TaNbV2O10 (space group Pm) by AM05 (remark: doubtful: it includes the strain energy of another functional's geometry) => energy of mixing from Ta3NbO10 and NbV3O10 in the Pm structure 14.80 meV/atom